{"compound": "Pd15Se2", "space_group": "Cmmm, No. 65", "method": "r²SCAN", "bulk modulus B_0 [GPa]": 161}